Relaxed structures from a DFT study of interstitial H near the interface of amorphous SiO2 on monolayer MoS2

They can include metastable forms and reference structures, such as a clean host or a free molecule. Learned potentials proposed many of the starting structures, and made any amorphous part.

A periodic cell (H9Mo16O86S32Si41, net moment 1 μB), relaxed in r2SCAN+rVV10:
184
Lattice="12.6898 0 0 0 10.9897 0 0 0 22.2049" pbc="T T T"
S 2.429 2.735 1.52
S 5.605 2.729 1.52
S 8.778 2.723 1.516
S 11.95 2.728 1.514
S 0.849 5.482 1.522
S 4.016 5.474 1.527
S 7.188 5.468 1.525
S 10.365 5.475 1.519
S 5.603 8.222 1.526
S 8.779 8.229 1.524
S 11.94 8.217 1.533
S 0.843 10.97 1.526
S 4.012 10.971 1.522
S 7.185 10.97 1.52
S 10.362 10.963 1.517
S 2.439 8.222 1.556
Mo 0.847 1.814 3.076
Mo 4.017 1.816 3.073
Mo 7.191 1.811 3.076
Mo 10.363 1.808 3.073
Mo 2.431 4.561 3.084
Mo 5.602 4.556 3.081
Mo 8.781 4.552 3.074
Mo 11.95 4.563 3.071
Mo 0.84 7.305 3.09
Mo 4.024 7.299 3.088
Mo 7.197 7.305 3.073
Mo 10.357 7.304 3.082
Mo 2.431 10.064 3.09
Mo 5.6 10.059 3.08
Mo 8.771 10.051 3.076
Mo 11.946 10.052 3.082
S 2.432 2.726 4.636
S 5.604 2.725 4.636
S 8.781 2.722 4.635
S 11.95 2.737 4.614
S 0.838 5.472 4.643
S 4.019 5.469 4.644
S 7.196 5.471 4.632
S 10.36 5.468 4.629
S 2.432 8.225 4.644
S 5.615 8.218 4.626
S 8.771 8.22 4.637
S 11.941 8.221 4.645
S 0.839 10.978 4.643
S 4.016 10.987 4.634
S 7.187 10.973 4.636
S 10.351 10.962 4.62
H 4.84 8.742 6.868
O 11.088 1.365 7.126
H 11.788 6.707 7.218
O 4.585 9.518 7.377
H 10.771 0.535 7.498
O 10.955 3.962 7.662
H 10.215 8.348 7.695
O 9.683 9.16 7.748
O 11.004 6.645 7.775
O 0.605 2.722 7.907
Si 11.663 2.559 8.041
O 7.174 9.854 8.002
Si 5.635 10.088 8.463
Si 10.815 5.261 8.629
O 5.261 0.653 8.687
Si 8.401 9.081 8.731
O 3.075 2.138 8.842
O 8.007 7.556 9.098
Si 1.524 2.329 9.198
O 9.321 5.3 9.234
O 5.483 3.136 9.418
Si 4.538 1.838 9.493
O 6.604 5.41 9.474
O 11.366 2.245 9.623
O 11.979 5.136 9.743
O 0.898 0.915 9.765
Si 8.024 6.111 9.788
O 5.525 9.315 9.878
O 8.711 9.814 10.136
O 4.036 5.139 10.237
O 1.296 3.467 10.35
Si 5.518 4.51 10.261
O 1.631 6.066 10.424
O 11.171 10.744 10.416
Si 12.115 1.069 10.457
Si 0.567 4.876 10.69
O 3.672 7.657 10.681
Si 3.12 6.201 11.026
O 9.091 1.224 11.13
O 4.379 1.563 11.082
Si 4.506 8.956 11.061
Si 9.673 10.691 11.053
O 3.439 10.152 11.284
O 8.104 6.07 11.409
O 5.849 4.361 11.848
O 12.405 1.48 11.999
O 10.551 5.971 11.986
Si 3.721 0.522 12.123
O 9.127 3.653 12.172
O 0.173 4.991 12.277
O 6.955 2.132 12.393
Si 8.579 2.138 12.367
Si 9.139 5.276 12.357
O 5.404 8.75 12.4
O 0.717 10.086 12.499
O 3.109 5.968 12.641
O 9.702 10.087 12.562
O 2.337 1.157 12.657
O 12.512 7.613 12.731
Si 0.812 0.677 12.88
Si 11.877 6.135 12.894
Si 6.038 3.297 13.042
O 4.75 0.112 13.311
Si 0.672 8.779 13.447
O 7.271 10.324 13.538
Si 5.74 9.837 13.562
O 9.032 1.335 13.722
O 4.635 2.793 13.686
O 2.192 8.234 13.674
Si 8.823 10.702 13.795
O 8.878 5.573 13.914
Si 2.753 6.747 14.015
H 6.719 6.843 14.004
O 6.863 3.904 14.31
O 0.419 0.883 14.425
O 11.407 6.003 14.444
O 1.568 6.015 14.876
O 4.104 6.845 14.915
O 0.035 9.28 14.867
O 5.461 9.154 14.989
Si 9.904 6.043 15.067
Si 4.04 2.86 15.199
O 2.788 3.846 15.197
O 9.331 10.094 15.185
O 9.314 7.478 15.522
Si 0.255 10.734 15.564
O 3.555 1.41 15.715
Si 6.748 3.687 15.913
Si 4.776 7.974 15.856
Si 1.774 4.826 15.966
O 5.171 3.45 16.212
O 9.922 5.006 16.305
Si 9.224 8.904 16.269
O 7.574 2.363 16.388
O 0.479 3.949 16.445
O 1.621 10.707 16.422
O 11.741 0.217 16.488
O 7.358 4.93 16.766
O 3.617 8.667 16.752
Si 2.657 0.845 16.935
O 5.898 7.403 16.898
O 7.836 9.133 17.101
O 10.502 8.926 17.241
O 2.42 5.448 17.323
Si 8.828 4.923 17.497
O 9.582 1.129 17.564
O 1.861 2.051 17.655
Si 11.137 0.842 17.841
Si 8.336 2.11 17.81
Si 0.587 3.054 17.822
O 3.622 0.092 17.986
Si 6.644 8.41 17.955
Si 3.825 9.48 18.142
O 11.949 2.209 18.177
O 8.922 3.54 18.328
O 9.132 6.169 18.452
O 5.419 9.338 18.536
O 12.644 8.532 18.717
Si 11.125 9.101 18.721
H 6.754 0.806 18.755
O 7.321 1.558 18.94
Si 2.088 5.261 18.917
O 0.955 4.083 19.018
O 11.224 10.707 19.017
O 2.693 8.921 19.149
O 7.376 7.818 19.27
H 3.928 4.12 19.491
O 1.518 6.616 19.551
Si 8.858 7.235 19.639
Si 1.289 8.212 19.598
O 3.429 4.899 19.745
O 10.076 8.32 19.696
O 8.83 6.55 21.094
O 0.905 8.74 21.072
H 8.054 6.054 21.37
H 1.578 8.676 21.761

A periodic cell (H9Mo16O86S32Si41, charge +1), relaxed in r2SCAN+rVV10:
184
Lattice="12.6898 0 0 0 10.9897 0 0 0 22.2049" pbc="T T T"
S 0.87 0.025 1.527
S 4.039 0.032 1.524
S 7.211 0.029 1.52
S 10.389 0.022 1.518
S 2.457 2.785 1.522
S 5.631 2.779 1.522
S 8.805 2.772 1.518
S 11.976 2.777 1.516
S 0.876 5.532 1.527
S 4.042 5.523 1.531
S 7.215 5.517 1.528
S 10.394 5.523 1.524
S 5.63 8.27 1.529
S 8.806 8.276 1.524
S 11.968 8.268 1.537
S 2.47 8.273 1.566
Mo 0.873 1.861 3.076
Mo 4.045 1.865 3.076
Mo 7.219 1.86 3.077
Mo 10.389 1.857 3.074
Mo 2.458 4.61 3.088
Mo 5.629 4.605 3.084
Mo 8.808 4.601 3.077
Mo 11.977 4.611 3.074
Mo 4.051 7.347 3.094
Mo 0.867 7.355 3.094
Mo 7.225 7.353 3.077
Mo 10.384 7.353 3.084
Mo 2.458 10.115 3.093
Mo 5.627 10.11 3.081
Mo 8.797 10.099 3.075
Mo 11.973 10.101 3.085
S 0.865 0.038 4.645
S 4.044 0.047 4.636
S 7.215 0.032 4.637
S 10.374 0.021 4.619
S 2.457 2.774 4.637
S 5.632 2.773 4.638
S 8.808 2.77 4.636
S 11.977 2.784 4.616
S 0.865 5.521 4.647
S 4.046 5.516 4.648
S 7.223 5.519 4.635
S 10.387 5.517 4.632
S 2.459 8.276 4.648
S 5.643 8.268 4.628
S 8.798 8.27 4.638
S 11.967 8.27 4.649
H 4.877 8.828 6.773
O 11.159 1.352 7.121
H 11.742 6.674 7.157
O 4.588 9.513 7.387
H 10.76 0.55 7.473
O 10.978 3.96 7.675
H 10.248 8.397 7.7
O 11.024 6.645 7.8
O 9.707 9.202 7.771
O 0.632 2.737 7.936
Si 11.69 2.556 8.043
O 7.18 9.852 8.024
Si 5.638 10.064 8.474
Si 10.829 5.258 8.637
O 5.273 0.627 8.743
Si 8.42 9.092 8.74
O 3.095 2.142 8.873
O 8.041 7.56 9.094
Si 1.542 2.328 9.22
O 9.335 5.288 9.249
O 5.503 3.131 9.43
Si 4.556 1.832 9.512
O 6.608 5.426 9.463
O 11.38 2.231 9.626
O 0.92 0.912 9.789
O 11.982 5.126 9.774
Si 8.039 6.115 9.776
O 5.511 9.26 9.878
Si 5.538 4.515 10.248
O 8.715 9.818 10.157
O 4.043 5.124 10.281
O 1.313 3.458 10.39
O 11.194 10.726 10.441
Si 12.127 1.058 10.459
O 1.635 6.054 10.494
Si 0.563 4.858 10.716
O 3.679 7.634 10.828
O 9.138 1.231 11.146
O 4.395 1.574 11.111
Si 3.126 6.169 11.081
Si 4.533 8.948 11.099
Si 9.691 10.685 11.066
O 3.465 10.148 11.316
O 8.102 6.076 11.4
O 5.884 4.372 11.841
O 12.416 1.478 12.007
O 10.554 5.989 11.991
Si 3.737 0.524 12.137
O 9.146 3.672 12.197
O 0.171 4.966 12.316
O 7.002 2.129 12.401
Si 8.632 2.145 12.378
Si 9.135 5.299 12.356
O 5.449 8.778 12.435
O 0.739 10.082 12.499
O 9.707 10.089 12.582
O 2.353 1.167 12.683
O 3.095 5.889 12.72
O 12.542 7.591 12.743
Si 0.821 0.673 12.88
Si 11.871 6.128 12.905
Si 6.094 3.304 13.013
O 4.754 0.131 13.348
Si 0.671 8.779 13.445
O 4.656 2.787 13.627
Si 5.762 9.866 13.598
O 7.285 10.367 13.597
O 9.072 1.352 13.742
O 2.203 8.247 13.694
Si 8.85 10.719 13.82
H 2.608 4.011 13.946
O 8.855 5.618 13.907
Si 2.794 6.792 14.042
O 6.845 3.916 14.318
O 0.436 0.878 14.431
O 11.399 6 14.457
O 2.72 3.786 14.894
O 1.62 6.019 14.919
O 4.141 6.871 14.937
O 0.022 9.275 14.861
O 5.463 9.181 15.025
Si 4.109 2.779 15.134
Si 9.884 6.058 15.068
O 9.364 10.109 15.207
O 9.318 7.494 15.539
Si 0.253 10.722 15.565
O 3.505 1.43 15.698
Si 6.712 3.728 15.922
Si 1.76 4.801 15.949
Si 4.804 8 15.902
O 5.092 3.524 16.155
O 9.881 5.006 16.297
Si 9.248 8.92 16.291
O 7.455 2.377 16.429
O 0.493 3.916 16.397
O 1.64 10.661 16.398
O 11.77 0.232 16.51
O 7.317 4.963 16.77
O 3.63 8.642 16.816
Si 2.639 0.809 16.934
O 5.935 7.429 16.926
O 7.865 9.16 17.132
O 2.668 5.092 17.23
O 10.533 8.935 17.252
O 9.562 1.19 17.464
Si 8.796 4.948 17.502
O 1.818 2.011 17.621
Si 11.093 0.873 17.821
Si 8.298 2.122 17.812
Si 0.57 3.032 17.811
O 3.655 0.109 17.956
Si 6.677 8.436 17.99
O 11.909 2.246 18.163
Si 3.853 9.5 18.183
O 8.87 3.559 18.322
O 9.117 6.195 18.444
O 5.447 9.37 18.559
Si 11.114 9.152 18.747
H 6.843 0.726 18.842
Si 2.167 5.208 18.814
O 12.662 8.679 18.772
O 7.361 1.524 18.976
O 0.993 4.08 18.968
O 1.575 6.674 18.973
O 11.13 10.767 19.02
O 2.706 9.017 19.212
O 7.392 7.844 19.309
Si 1.329 8.178 19.513
Si 8.873 7.242 19.662
O 10.088 8.331 19.705
O 3.401 4.992 19.815
H 3.606 4.128 20.178
O 8.871 6.532 21.098
O 0.99 8.249 21.076
H 8.09 6.076 21.427
H 1.695 8.222 21.738

A periodic cell (H9Mo16O86S32Si41, charge +1), relaxed in r2SCAN+rVV10:
184
Lattice="12.6898 0 0 0 10.9897 0 0 0 22.2049" pbc="T T T"
S 10.256 0.048 1.465
S 0.729 0.053 1.465
S 3.905 0.056 1.453
S 7.083 0.054 1.459
S 2.318 2.809 1.456
S 5.502 2.803 1.455
S 8.675 2.799 1.463
S 11.84 2.803 1.461
S 3.908 5.544 1.462
S 7.088 5.543 1.469
S 10.265 5.546 1.476
S 0.737 5.556 1.469
S 2.33 8.293 1.498
S 5.5 8.295 1.464
S 8.676 8.302 1.471
S 11.833 8.291 1.479
Mo 0.739 1.886 3.016
Mo 3.91 1.892 3.005
Mo 7.085 1.885 3.017
Mo 10.257 1.882 3.021
Mo 2.323 4.634 3.024
Mo 5.497 4.629 3.018
Mo 8.676 4.626 3.024
Mo 11.845 4.634 3.023
Mo 0.733 7.379 3.035
Mo 3.917 7.373 3.024
Mo 7.093 7.379 3.018
Mo 10.252 7.377 3.033
Mo 2.322 10.139 3.023
Mo 5.492 10.135 3.013
Mo 8.664 10.126 3.022
Mo 11.839 10.126 3.029
S 10.242 0.048 4.57
S 0.737 0.061 4.583
S 3.905 0.075 4.561
S 7.075 0.057 4.576
S 2.327 2.799 4.572
S 5.495 2.799 4.572
S 8.671 2.794 4.581
S 11.848 2.807 4.562
S 0.737 5.546 4.589
S 3.914 5.542 4.578
S 7.086 5.544 4.574
S 10.255 5.541 4.584
S 2.33 8.302 4.582
S 5.504 8.294 4.56
S 8.664 8.296 4.585
S 11.837 8.296 4.593
H 4.91 9.093 6.625
O 11.332 1.271 7.103
H 11.78 6.592 7.135
O 4.698 9.8 7.248
H 10.78 0.543 7.409
O 11.02 3.89 7.667
H 10.319 8.39 7.706
O 11.07 6.577 7.787
O 9.775 9.19 7.781
O 0.713 2.715 7.949
Si 11.772 2.505 8.034
O 7.263 9.866 8.052
Si 5.711 10.091 8.458
Si 10.869 5.192 8.627
Si 8.491 9.072 8.753
O 3.174 2.095 8.93
O 5.401 0.609 8.964
O 8.114 7.535 9.083
Si 1.609 2.291 9.239
O 9.372 5.24 9.24
O 5.556 3.143 9.505
O 6.653 5.433 9.487
Si 4.622 1.84 9.616
O 11.439 2.176 9.612
O 5.465 9.08 9.701
O 0.984 0.869 9.787
O 12.011 5.046 9.769
Si 8.101 6.096 9.777
O 8.775 9.767 10.188
Si 5.571 4.551 10.278
O 4.089 5.166 10.283
O 1.367 3.414 10.411
Si 12.191 1.015 10.457
O 1.651 6.011 10.456
O 11.241 10.696 10.454
Si 0.595 4.811 10.718
O 3.609 7.658 10.858
Si 4.56 8.919 11.004
Si 3.118 6.166 11.091
Si 9.743 10.657 11.084
O 9.15 1.194 11.151
O 4.416 1.67 11.237
O 3.567 10.194 11.192
O 8.16 6.055 11.402
O 5.881 4.404 11.897
O 12.483 1.439 12.002
O 10.607 5.982 11.985
Si 3.783 0.479 12.14
O 9.176 3.651 12.179
O 0.201 4.943 12.307
O 5.54 8.803 12.293
O 7.024 2.147 12.432
Si 8.671 2.125 12.38
Si 9.201 5.281 12.354
O 0.845 10.054 12.517
O 9.78 10.081 12.605
O 2.42 1.139 12.72
O 3.102 5.848 12.7
O 12.605 7.583 12.726
Si 0.874 0.646 12.902
Si 11.932 6.123 12.9
Si 6.187 3.357 13.05
H 3.888 2.901 13.102
O 4.795 0.078 13.345
Si 0.755 8.742 13.46
Si 5.832 9.813 13.528
O 7.336 10.369 13.538
O 9.107 1.343 13.746
O 4.63 2.908 13.742
O 2.269 8.18 13.704
Si 8.895 10.706 13.825
O 8.913 5.565 13.911
Si 2.798 6.687 14.062
O 0.465 0.855 14.439
O 6.881 3.882 14.389
O 11.445 6.019 14.444
O 4.179 6.765 14.917
O 5.578 9.032 14.903
O 0.096 9.25 14.866
O 1.614 5.998 14.96
Si 9.941 6.047 15.065
O 9.37 10.096 15.22
O 2.83 3.848 15.312
Si 4.061 2.875 15.421
O 9.335 7.473 15.52
Si 0.308 10.698 15.576
O 3.639 1.388 15.796
Si 4.862 7.919 15.829
Si 6.849 3.664 16.006
Si 1.791 4.843 16.083
O 5.263 3.442 16.291
O 9.987 4.997 16.291
Si 9.254 8.891 16.29
O 7.65 2.329 16.444
O 1.69 10.668 16.41
O 11.809 0.179 16.515
O 0.52 3.933 16.536
O 3.711 8.666 16.687
O 7.452 4.91 16.828
O 5.967 7.349 16.881
Si 2.698 0.783 17
O 7.86 9.117 17.109
O 10.525 8.899 17.262
O 2.447 5.453 17.432
Si 8.947 4.9 17.528
O 9.648 1.063 17.603
O 1.904 2.005 17.68
Si 11.206 0.783 17.881
Si 8.437 2.079 17.868
Si 0.636 3.009 17.901
O 3.65 0.011 18.036
Si 6.695 8.349 17.961
Si 3.874 9.393 18.133
O 12.003 2.155 18.23
O 9.063 3.507 18.331
O 9.261 6.139 18.478
O 5.455 9.246 18.552
O 12.682 8.438 18.668
Si 11.178 9.043 18.734
H 6.883 0.804 18.914
O 7.427 1.587 19.02
Si 2.118 5.225 19.027
O 11.312 10.643 19.044
O 1.01 4.022 19.103
O 2.734 8.767 19.082
O 7.442 7.746 19.256
Si 1.305 8.157 19.596
O 3.52 4.817 19.711
O 1.491 6.551 19.682
Si 8.926 7.192 19.664
O 10.133 8.286 19.728
H 3.592 4.804 20.669
O 0.912 8.83 21.001
O 8.865 6.503 21.11
H 8.061 6.061 21.401
H 1.543 8.784 21.732

A periodic cell (H9Mo16O86S32Si41, charge +1), relaxed in r2SCAN+rVV10:
184
Lattice="12.6898 0 0 0 10.9897 0 0 0 22.2049" pbc="T T T"
S 0.883 0.019 1.521
S 4.053 0.026 1.519
S 7.225 0.023 1.515
S 10.403 0.015 1.512
S 2.47 2.778 1.517
S 5.645 2.772 1.517
S 8.818 2.766 1.513
S 11.99 2.771 1.51
S 0.889 5.525 1.521
S 4.056 5.517 1.527
S 7.228 5.51 1.524
S 10.407 5.517 1.518
S 5.643 8.264 1.524
S 8.819 8.269 1.519
S 11.981 8.261 1.531
S 2.484 8.267 1.559
Mo 0.886 1.855 3.07
Mo 4.058 1.859 3.07
Mo 7.232 1.854 3.072
Mo 10.403 1.85 3.068
Mo 2.471 4.604 3.083
Mo 5.642 4.598 3.08
Mo 8.822 4.594 3.072
Mo 11.991 4.604 3.069
Mo 0.88 7.348 3.088
Mo 4.065 7.341 3.089
Mo 7.239 7.347 3.072
Mo 10.398 7.347 3.079
Mo 2.471 10.109 3.086
Mo 5.641 10.103 3.076
Mo 8.81 10.093 3.07
Mo 11.987 10.095 3.079
S 0.879 0.031 4.639
S 4.057 0.04 4.631
S 7.229 0.026 4.631
S 10.389 0.014 4.613
S 2.47 2.768 4.632
S 5.646 2.767 4.633
S 8.822 2.763 4.631
S 11.991 2.777 4.611
S 0.878 5.515 4.641
S 4.06 5.51 4.643
S 7.236 5.513 4.63
S 10.401 5.511 4.627
S 2.472 8.27 4.642
S 5.656 8.262 4.623
S 8.812 8.264 4.633
S 11.981 8.264 4.643
H 4.874 8.822 6.771
O 11.143 1.353 7.118
H 11.724 6.673 7.155
O 4.58 9.506 7.383
H 10.738 0.553 7.468
O 10.961 3.96 7.674
H 10.234 8.396 7.705
O 11.007 6.645 7.799
O 9.694 9.201 7.774
O 0.615 2.737 7.934
Si 11.674 2.556 8.041
O 7.168 9.853 8.027
Si 5.624 10.062 8.474
Si 10.813 5.257 8.636
O 5.254 0.624 8.741
Si 8.406 9.091 8.744
O 3.079 2.14 8.87
O 8.026 7.559 9.096
Si 1.526 2.327 9.218
O 9.319 5.287 9.249
O 5.486 3.129 9.426
Si 4.539 1.83 9.51
O 6.594 5.424 9.46
O 11.364 2.229 9.624
O 0.905 0.911 9.787
O 11.966 5.126 9.772
Si 8.023 6.113 9.776
O 5.496 9.259 9.878
Si 5.521 4.513 10.244
O 8.701 9.816 10.161
O 4.028 5.125 10.276
O 1.298 3.458 10.389
O 11.18 10.725 10.443
Si 12.112 1.057 10.458
O 1.62 6.053 10.491
Si 0.548 4.858 10.713
O 3.663 7.635 10.826
O 9.125 1.229 11.148
O 4.377 1.574 11.108
Si 3.111 6.169 11.078
Si 4.517 8.948 11.099
Si 9.678 10.683 11.069
O 3.449 10.148 11.316
O 8.086 6.072 11.4
O 5.867 4.369 11.836
O 12.402 1.478 12.006
O 10.538 5.986 11.99
Si 3.722 0.523 12.137
O 9.132 3.67 12.2
O 0.156 4.965 12.314
O 6.987 2.127 12.4
Si 8.618 2.143 12.38
Si 9.12 5.297 12.357
O 5.433 8.777 12.435
O 0.724 10.081 12.5
O 9.693 10.088 12.586
O 2.337 1.166 12.686
O 3.08 5.889 12.717
O 12.525 7.591 12.742
Si 0.805 0.672 12.881
Si 11.855 6.127 12.904
Si 6.079 3.303 13.009
O 4.74 0.131 13.346
Si 0.654 8.778 13.445
O 4.642 2.783 13.624
Si 5.747 9.864 13.598
O 7.27 10.363 13.598
O 9.056 1.35 13.745
O 2.185 8.245 13.694
Si 8.835 10.717 13.823
H 2.585 3.996 13.936
O 8.84 5.619 13.908
Si 2.78 6.79 14.04
O 6.83 3.919 14.313
O 0.416 0.877 14.431
O 11.385 5.998 14.456
O 2.7 3.775 14.884
O 1.607 6.014 14.917
O 4.126 6.871 14.935
O 0.004 9.274 14.861
O 5.444 9.181 15.025
Si 4.094 2.778 15.131
Si 9.87 6.057 15.069
O 9.348 10.107 15.21
O 9.307 7.494 15.542
Si 0.238 10.72 15.565
O 3.496 1.429 15.702
Si 6.694 3.733 15.917
Si 1.746 4.792 15.941
Si 4.787 7.999 15.902
O 5.074 3.531 16.148
O 9.866 5.005 16.297
Si 9.234 8.918 16.295
O 7.433 2.381 16.426
O 0.476 3.914 16.393
O 1.63 10.656 16.389
O 11.762 0.229 16.517
O 7.302 4.967 16.764
O 3.613 8.638 16.818
Si 2.625 0.806 16.932
O 5.918 7.428 16.925
O 7.851 9.156 17.136
O 2.664 5.07 17.219
O 10.519 8.936 17.258
O 9.548 1.2 17.447
Si 8.78 4.949 17.5
O 1.797 2.005 17.617
Si 11.074 0.879 17.82
Si 8.281 2.124 17.806
Si 0.554 3.031 17.808
O 3.636 0.105 17.959
Si 6.659 8.433 17.992
O 11.891 2.25 18.164
Si 3.835 9.496 18.185
O 8.848 3.561 18.32
O 9.102 6.198 18.441
O 5.43 9.367 18.56
H 6.829 0.721 18.832
Si 2.145 5.216 18.794
O 12.64 8.702 18.797
Si 11.089 9.161 18.755
O 1.536 6.682 18.897
O 7.351 1.516 18.97
O 0.982 4.08 18.963
O 11.094 10.777 19.023
O 2.689 9.011 19.215
O 7.371 7.838 19.311
Si 1.312 8.166 19.502
Si 8.854 7.241 19.663
O 10.064 8.335 19.71
O 3.368 5.04 19.817
H 3.553 4.198 20.236
O 8.857 6.526 21.096
O 1 8.169 21.072
H 8.082 6.06 21.424
H 1.718 8.163 21.721

A periodic cell (H9Mo16O86S32Si41, charge +1), relaxed in r2SCAN+rVV10:
184
Lattice="12.6898 0 0 0 10.9897 0 0 0 22.2049" pbc="T T T"
S 0.746 0.083 1.48
S 3.919 0.086 1.469
S 7.096 0.085 1.474
S 10.271 0.078 1.478
S 2.334 2.841 1.473
S 5.515 2.834 1.472
S 8.689 2.829 1.477
S 11.857 2.833 1.476
S 0.754 5.585 1.485
S 3.923 5.576 1.482
S 7.1 5.572 1.485
S 10.28 5.575 1.491
S 2.345 8.321 1.515
S 5.513 8.323 1.48
S 8.691 8.33 1.484
S 11.848 8.32 1.494
Mo 0.755 1.916 3.032
Mo 3.925 1.921 3.022
Mo 7.099 1.915 3.032
Mo 10.272 1.912 3.035
Mo 2.34 4.665 3.041
Mo 5.51 4.66 3.036
Mo 8.691 4.656 3.039
Mo 11.86 4.664 3.039
Mo 3.931 7.401 3.043
Mo 7.108 7.409 3.032
Mo 10.267 7.407 3.047
Mo 2.337 10.168 3.039
Mo 5.507 10.165 3.029
Mo 8.678 10.155 3.034
Mo 11.854 10.156 3.043
Mo 0.747 7.409 3.051
S 0.752 0.09 4.598
S 3.921 0.104 4.578
S 7.09 0.086 4.59
S 10.255 0.076 4.582
S 2.342 2.828 4.589
S 5.51 2.828 4.588
S 8.686 2.824 4.595
S 11.863 2.836 4.577
S 0.751 5.576 4.606
S 3.928 5.572 4.599
S 7.101 5.575 4.59
S 10.269 5.571 4.598
S 2.343 8.332 4.599
S 5.52 8.323 4.575
S 8.678 8.326 4.598
S 11.851 8.326 4.608
H 4.903 9.095 6.624
O 11.351 1.266 7.11
H 11.771 6.588 7.13
O 4.685 9.787 7.261
H 10.756 0.564 7.394
O 11.017 3.891 7.67
H 10.321 8.396 7.703
O 11.072 6.578 7.794
O 9.771 9.193 7.777
Si 11.773 2.508 8.037
O 0.713 2.723 7.954
O 7.258 9.864 8.047
Si 5.708 10.087 8.459
Si 10.866 5.192 8.63
Si 8.487 9.072 8.748
O 3.171 2.095 8.931
O 5.398 0.606 8.964
O 8.111 7.534 9.079
Si 1.607 2.292 9.242
O 9.368 5.239 9.242
O 5.554 3.141 9.501
O 6.647 5.434 9.482
Si 4.62 1.838 9.613
O 11.436 2.179 9.615
O 5.474 9.081 9.71
O 0.982 0.87 9.79
O 12.006 5.043 9.775
Si 8.097 6.097 9.773
O 8.77 9.766 10.184
Si 5.567 4.55 10.271
O 4.082 5.16 10.282
O 1.366 3.413 10.418
Si 12.187 1.014 10.456
O 1.645 6.011 10.465
O 11.238 10.695 10.452
Si 0.59 4.809 10.724
O 3.609 7.654 10.852
Si 4.559 8.914 11.004
O 9.146 1.192 11.148
Si 3.115 6.164 11.092
Si 9.739 10.655 11.08
O 4.415 1.666 11.235
O 3.565 10.189 11.19
O 8.153 6.055 11.399
O 5.879 4.404 11.889
O 12.478 1.435 12.004
O 10.6 5.98 11.989
Si 3.781 0.474 12.136
O 9.169 3.649 12.177
O 0.194 4.938 12.314
O 5.532 8.794 12.3
O 7.02 2.143 12.431
Si 8.667 2.122 12.377
Si 9.193 5.28 12.352
O 0.838 10.05 12.515
O 9.777 10.078 12.602
O 2.417 1.134 12.714
O 3.105 5.851 12.703
O 12.599 7.577 12.734
Si 0.872 0.641 12.899
Si 11.924 6.117 12.906
Si 6.18 3.355 13.041
H 3.882 2.893 13.08
O 4.792 0.075 13.343
Si 0.75 8.739 13.46
Si 5.829 9.81 13.528
O 7.333 10.365 13.532
O 9.103 1.34 13.743
O 4.619 2.904 13.725
O 2.266 8.182 13.704
Si 8.891 10.702 13.82
O 8.9 5.561 13.908
Si 2.796 6.69 14.063
O 0.471 0.851 14.439
O 6.863 3.883 14.385
O 11.432 6.01 14.45
O 4.174 6.771 14.925
O 5.58 9.034 14.908
O 0.09 9.247 14.866
O 1.609 6.002 14.96
Si 9.925 6.04 15.065
O 9.365 10.09 15.216
O 2.819 3.848 15.294
Si 4.044 2.865 15.398
O 9.322 7.468 15.519
Si 0.293 10.696 15.575
O 3.606 1.381 15.767
Si 4.858 7.927 15.835
Si 6.832 3.655 15.998
Si 1.784 4.839 16.075
O 5.245 3.416 16.283
O 9.959 4.991 16.293
Si 9.252 8.887 16.288
O 7.645 2.327 16.432
O 1.661 10.669 16.434
O 11.78 0.182 16.494
O 0.508 3.931 16.522
O 3.709 8.68 16.689
O 7.422 4.902 16.83
O 5.96 7.357 16.892
Si 2.684 0.787 16.989
O 7.863 9.12 17.113
O 10.529 8.889 17.253
O 2.444 5.428 17.43
Si 8.919 4.899 17.528
O 9.63 1.057 17.612
O 1.909 2.02 17.677
Si 11.191 0.777 17.87
Si 8.418 2.075 17.863
Si 0.623 3.008 17.885
O 3.655 0.034 18.021
Si 6.692 8.36 17.966
Si 3.876 9.414 18.131
O 11.995 2.147 18.212
O 9.034 3.505 18.332
O 9.231 6.138 18.476
O 5.458 9.27 18.549
O 12.686 8.438 18.669
Si 11.179 9.036 18.727
H 6.937 0.739 18.932
O 7.388 1.584 18.999
Si 2.11 5.208 19.032
O 11.31 10.638 19.031
O 0.996 4.011 19.097
O 2.733 8.804 19.084
O 7.435 7.762 19.266
O 1.53 6.563 19.65
Si 1.315 8.163 19.593
Si 8.915 7.195 19.667
O 10.131 8.28 19.718
O 3.45 4.837 19.848
H 3.739 3.925 19.91
O 0.915 8.809 21.008
O 8.861 6.505 21.112
H 8.046 6.104 21.432
H 1.539 8.745 21.744
